DFT results

## Y5Pd4In in P4/mmm, Y-site La (La(Y)) (14-fold site), sublattice concentration 1/20
DFT (r2SCAN) results
lattice constant a: 3.527 Å
lattice constant c: 18.19 Å
mean distance from the doped site to its 14 nearest neighbours: 3.306 Å
change in volume per atom: 0.689 %

## wurtz-stannite AgCd2GaS4, S-site Ge (Ge(S)) (site 1 of 3), sublattice concentration 1/16
DFT (r2SCAN) results
lattice constant a: 8.279 Å
lattice constant b: 7.060 Å
lattice constant c: 6.494 Å
mean distance from the doped site to its 4 nearest neighbours: 2.589 Å
change in volume per atom: 1.072 %

## CuAlTe2 (copper aluminum telluride) in I-42d
DFT (r2SCAN) results
lattice constant a: 6.044 Å
lattice constant c: 11.99 Å
experimental value: a = 5.976, c = 11.8 Å (chalcopyrite, 298 K)

## K4PdP2S8 in P-1, S-site Te (Te(S)) (site 1 of 4), 12.5% Te-doped
DFT (r2SCAN) results
lattice constant a: 6.407 Å
lattice constant b: 7.049 Å
lattice constant c: 9.239 Å
mean distance from the doped site to its 2 nearest neighbours: 2.547 Å
change in volume per atom: 4.017 %

## KBaHgBi in F-43m
hybrid DFT (HSE06) results
lattice constant a: 8.443 Å
density: 6.468 g/cm³
mean distance to the nearest neighbour: 3.656 Å
mean distance from Bi to its 8 nearest neighbours: 3.656 Å

## SiGe in P-4m2, Ge-site Sn (Sn(Ge)) (next to 2 Ge and 2 Si), sublattice concentration 1/32
hybrid DFT (HSE06) results
lattice constant a: 3.937 Å
lattice constant c: 11.13 Å
mean distance from the doped site to its 4 nearest neighbours: 2.556 Å
change in volume per atom: 0.748 %

## AgCu2SbSe4 in I-42m
DFT (r2SCAN) results
lattice constant a: 5.846 Å
lattice constant c: 11.30 Å

## Ru6ZnSi5 in C2/m
DFT (r2SCAN) results
lattice constant a: 7.157 Å
lattice constant b: 12.38 Å
lattice constant c: 4.122 Å

## CaPdZn2Ge in C2, Zn-site Au (Au(Zn)) (5-fold site), sublattice concentration 1/10
DFT (r2SCAN) results
remark: doubtful: the cells may differ in a second way, such as a distortion that only some of them made, so their differences needn't come from the stated change
lattice constant a: 6.012 Å
lattice constant b: 10.29 Å
lattice constant c: 4.262 Å
mean distance from the doped site to its 5 nearest neighbours: 2.693 Å
change in volume per atom: 0.958 %

## C40 molybdenum disilicide, Mo-site In (In(Mo)), sublattice concentration 1/9
DFT (r2SCAN) results
lattice constant a: 4.651 Å
lattice constant c: 6.611 Å
mean distance from the doped site to its 10 nearest neighbours: 2.735 Å
change in volume per atom: 3.543 %

## ZrCr6Ge6 in P6/mmm
DFT (r2SCAN) results
lattice constant a: 5.016 Å
lattice constant c: 8.235 Å

## ZrTaC2 in P3m1, Pb substituting for Ta (site 2 of 3), 1 in 9
DFT (r2SCAN) results
lattice constant a: 3.260 Å
lattice constant c: 16.00 Å
mean distance from the doped site to its 6 nearest neighbours: 2.396 Å
change in volume per atom: 2.263 %